GGA-PBEsol run on AuZn₃ (Pm3̄m, No. 221) finished: enthalpy of formation = -0.1 eV/atom; vs measured: AuZn3 (Pm-3n): formation enthalpy -0.243 eV/atom (298 K)
PBE+D3(BJ) run on PbSnBi2 (R3m) finished: enthalpy of formation = 0.2 eV/atom
LDA run on HfSe₂ (hafnium(IV) selenide), free-standing 2D crystal, +0.8% in-plane uniaxial strain perpendicular to the shortest lattice vector finished: lowest zone-center optical phonon frequency (negative if imaginary) = 95.26 cm-1
PBE0 run on Ge3S2Se (P-3m1) (remark: doubtful: the step to a band edge, which was taken from another method's bands, may not hold here) finished: calculated band gap Eg = 0.3 eV
GGA-PBE run on Ta₃Ga₂ (P4/mbm, No. 127) finished: a-axis lattice constant = 6.904 Å, cell length c = 3.515 Å, D_calc = 13.53 g/cm³, average distance from each atom to its closest neighbor = 2.577 Å, shortest Ta nearest-neighbour distance = 2.617 Å, longest Ta bond length in the first coordination shell = 2.745 Å
PBE+U run on MgFeB₃O₇ (Cmme, No. 67) finished: net magnetization = 0.0 μB/atom
GGA-PBE run on TaNbP₂ (P3m1, No. 156) finished: mean Fermi velocity ⟨vF⟩ = 2.035 10⁵ m/s
GGA-PBE run on YFe₃ (R3̄m, No. 166), (0001) in-plane biaxial strain of -0.8% finished: V/N = 15 Å3/atom